DFT results

| Compound | Symmetry | Method | Energy of mixing from ZnInAl and ZnHgAl in the P4/nmm structure [meV/atom] |
|---|---|---|---|
| Al2 Hg1 In1 Zn2 | P4mm | optPBE-vdW | 0.446 |